Formula & Space group & Case & Method & Remark & Result \\
\hline
copper(II) tetracyanoborate & - & 2D sheet & r²SCAN+D4 & - & ionization energy 9.01 eV \\
W3MoCr2 & P4/mmm & (110) surface, 4.3 Å film & HSE12+SOC & - & density of states within about 0.2 eV of the Fermi level 0.624 states/eV per atom \\
ZrCoHg & P-62m & - & HSE06 & doubtful & volume 18.1 Å³ per atom \\
C7NH3S & P1 & - & r²SCAN+D3(BJ) & doubtful: this method may have relaxed the cell to another structure than the given one & lattice constant b 5.766 Å; density 1.678 g/cm³ \\